Simulation summary

Compound  Symmetry  Method  Computed bandgap energy [eV]
triclinic CaPoF6  P1, no. 1  DFT-r2SCAN  5.48
KIrS2  R-3m  DFT-HSE06  2.33
rhombohedral TaSn2AlO6  R3, no. 146  DFT-HSE06  3.45
orthorhombic Li2NH2Br  Cmm2, no. 35  HSE06+D3  5.41